Simulation summary

* Ge(100)-(2×1):H with one H per dimer atom, etch step (*Ge)2(*GeH)GeH + H2O(g) + H2O(g) → (*Ge)(*GeH)GeH(OH) + *GeH + H2O(g) (H2O breaking the Ge-Ge back bond, with a second H2O as the proton's relay), 1.28 nm² surface cell: r²SCAN+rVV10 new Ge-O bond length in the product 1.79 Å, new Ge-H bond length in the product 1.54 Å
* ionization equilibrium [MnF3(H2O)3]⁻ ⇌ H⁺ + [MnF3(OH)(H2O)2]²⁻ in water: PBE0-D3(BJ)/SMD//B3LYP-D4 with 12 explicit outer waters (remark: the same calculation in ωB97M-V/SMD missed its lab check; the method's mean absolute error on like measurements is 2.2 log units) −log K_a at 25 °C 10.9
* the gas-phase ion-pair formation e⁻ + PtOF → PtF⁺ + O⁻ + e⁻: r²SCAN-D4//ωB97X-D3(BJ) (remark: not checked against measurements; a ground state's spin is unsure) thermodynamic energy threshold E_thr at 0 K 13.22 eV
* amorphous mixed oxide of indium, gallium and zinc in the atomic proportions 4:2:3, In atom (bonded to 5 O at 2.12 to 2.16 Å) (the lower in coupling of 2 such), sample 6, generated by quenching, no defect introduced: r²SCAN (remark: such values missed their lab check, which had only other elements; a learned potential made the glass) ¹¹⁵In NQCC (C_Q) -126 MHz, quadrupolar asymmetry parameter η_Q 0.21
* Ruddlesden-Popper Sr2TiO4 with Sr-site Ca substitution (x = 1/4 per formula unit), stress-free, space group Cm, the ideal Ruddlesden-Popper cell's axes a ≤ b: GGA-PBEsol (remark: not checked against measurements; the cell is polar, so this may be a frozen ferroelectric's response; includes local shifts around the defects) P_ion (formal charges) 4.6 μC cm⁻²
* ruthenium at the coincidence-lattice interface of molybdenum (110) with the aluminum-terminated (0001) face of α-phase Al2O3, one impurity atom per 0.77 nm², near-coincidence match of 11:4 surface cells, in-plane rotation 7.1°, misfit accommodated by straining Al2O3 2.4% and -3.9%: r²SCAN (remark: not checked against measurements; an idealized interface, with no sites tried inside the Al2O3; the cell's two interfaces act on each other across the thin layer) segregation energy at the most stable site, relative to a substitutional site in bulk Mo (negative = favorable segregation) -0.86 eV
* gas-phase reaction InF3(C2H4) → InF3 + C2H4: a collision-limit estimate on ωB97M(2)//PBE0-D3(BJ) (remark: not checked against measurements) log10 of the upper-bound first-order rate constant (s⁻¹) in the high-pressure limit at 200 °C 7.8, log10 of the upper-bound first-order rate constant (s⁻¹) in the high-pressure limit at 300 °C 9.2, log10 of the upper-bound first-order rate constant (s⁻¹) in the high-pressure limit at 400 °C 10.2
* gas-phase reaction ZrF4(PH3) → ZrF4 + PH3: CCSD(T)//PBE0-D3(BJ) (remark: not checked against measurements) enthalpy of bond dissociation at 298 K 37.9 kJ mol⁻¹